Calculated properties

| Formula | Space group | System | Theory | Remark | Result | lab value |
|---|---|---|---|---|---|---|
| sphalerite-type cadmium telluride | - | - | r2SCAN | - | calculated minimum direct band gap 1.16 eV | band gap = 1.4 eV (298 K, direct) |
| CuCrF6 | R-3 | - | r2SCAN | - | density ρ 4.30 g/cc; energy above the lowest-energy combination of other phases -38 meV/atom; atomisation energy per atom 4.00 eV/atom | - |
| YTiNbO6 | P21/c | - | HSE06 | - | calculated band gap E_g 5.0 eV | - |
| ZnMnFe4O8 | F-43m, no. 216 | - | r2SCAN+U | - | density ρ 5.12 g/cc; energy above the lowest-energy combination of other phases 0 meV/atom | Mn0.5Zn0.5Fe2O4 (alloy, spinel, Fd-3m): density = 5240.5 kg/m³ (powder, nanostructure, X-ray density, nanocrystalline, nominal composition, secondary Fe2O3 phase present, X-ray diffraction) |
| lithium scandate | I41/amd, no. 141 | temperature: 300 | HSE06 | - | HSE06 κ_ph(300 K) along the crystallographic c axis from the Peierls–Boltzmann equation 5.95 W/(m·K) | - |
| Ag2WSe4 | I-42m, no. 121 | - | r2SCAN+rVV10 | - | total magnetic moment per atom 0.0 μ_B/atom | - |
| Li5MgIn2 | I4/mmm | - | r2SCAN | - | shear modulus 17 GPa; E 42 GPa | - |
| sodium tetrachloroindate | C2/m, no. 12 | start: r²SCAN | G0W0@r2SCAN | - | smallest vertical quasi-particle gap at the G₀W₀ level with an r²SCAN reference 6.07 eV; minimum direct gap minus fundamental gap from G0W0 on top of r2SCAN 0.04 eV | - |
| Rh6Sn3B2Bi2 | P-62m | (21-31) surface | r2SCAN | - | surface formation energy 1.1 J/m² | - |
| TbSb | Fm-3m | - | r2SCAN | - | bandwidth of hyperbolic dispersion 0.00 eV; chroma C* 1; L* 68; a* 0.00; CIE 1976 colour parameter b* 0.0; smallest eigenvalue of the plasma frequency tensor 2.32 eV | - |
| CeCdTl | P63/mmc | - | r2SCAN | - | total magnetic moment per atom 0.0 μ_B/atom | - |
| Pb2Ti4O9F2 | C2/m, no. 12 | - | strained cells' stresses (r2SCAN+U) | - | longitudinal elastic constant c_l (input to AMSET) 211 GPa | - |
| Cd5Te4S | P3m1 | - | r2SCAN+rVV10 | - | bulk modulus B_0 45 GPa | - |
| LaAgF4 | P4/mmm | - | HSEsol | - | average volume per atom 16 Å³/atom | - |
| Ag2BiCuSe4 | I-4, no. 82 | - | PBEsol | - | formation energy -0.1 eV/atom | - |
| Sn3GeO8 | P3221 | - | r2SCAN | - | formation energy -1.5 eV/atom | - |
| LaNiSi2 | Cmcm, no. 63 | - | PBEsol | - | formation energy -0.9 eV/atom | - |
| SrS3 | Aea2 | - | HSE06 with spin-orbit coupling, on the junction's k-mesh | - | calculated SOC-included band gap of the junction's host crystal 2.02 eV | - |
| Na3LiWO5 | P-1, no. 2 | - | r2SCAN | - | total magnetic moment per atom 0.0 μ_B/atom | - |
| Cu2ZnSiTe2S2 | C2, no. 5 | - | r2SCAN+rVV10 | - | r2SCAN-BTE κ_l ∥ a at room temperature 6.36 W/(m·K); phonon thermal conductivity along b at room temperature from r²SCAN Boltzmann transport calculations 6.17 W/(m·K); lattice thermal conductivity along the c axis at room temperature (BTE, r2SCAN) 6.00 W/(m·K); phonon MFP at 50% of cumulative κ_L at room temperature from the Boltzmann transport equation with r2SCAN 124.2 nm; lattice contribution to the thermal conductivity at room temperature (directional average, single isotope per element, r2SCAN + BTE) 6.25 W/(m·K); relative weight of four-phonon processes in the scattering of heat-conducting phonons at room temperature (r2SCAN Boltzmann transport) 12.5 % | - |
| chalcopyrite BeGeN2 (112) | - | - | r2SCAN | may be polar | surface formation energy 3.2 J/m² | - |
| GaSiO3 | C2/c, no. 15 | - | HSE06 | - | calculated band gap E_g 4.2 eV | - |
| TiCd | P4/nmm | - | r2SCAN | - | RMS Fermi velocity v_F,rms 4.57 10⁵ m/s; plasma frequency for light polarized along a 4.41 eV; plasma energy along the b direction 4.41 eV; plasma frequency ω_p along c 3.78 eV | - |
| TiSn7O16 | Immm | - | HSE06 | - | average volume per atom 12 Å³/atom | - |
| perovskite lanthanum lutetium oxide | - | - | r2SCANh, of the electrons alone, at long wavelengths | - | birefringence δ 0.051; n 2.035 | - |
| Sr4BiNTe | P4/nmm, no. 129 | - | r2SCAN+rVV10 | - | average volume per atom 32 Å³/atom | - |
| Gd4TiO4Se4 | C2/m | - | Meep, on r2SCAN with the gap of HSE06 | - | polarization extinction ratio (PER) of the wire grid at 365 nm 6.8 dB; transmission of the wire grid at 365 nm 85 % | - |
| SrAuIn | Pnma, no. 62 | - | r2SCAN+rVV10 | - | formation energy -0.7 eV/atom | - |
| Hf2NiGa3 | Cm | (001) surface, no spin | r2SCAN | - | surface formation energy 1.7 J/m² | - |
| ordered CdSe0.5S0.5 | R3m, no. 160 | - | r2SCAN's bands fitted to HSE06's (with spin-orbit coupling) | - | E_CBM − E_VBM of the bands used (HSE06+SOC) 1.60 eV | - |
| MgScTi(PO4)3 | R3c | - | r2SCAN+U | - | formation energy -3.0 eV/atom | - |
| YAlCO | R-3m, no. 166 | - | r2SCAN | - | calculated Kane energy E_P of the lowest direct interband transition 0.00 eV | - |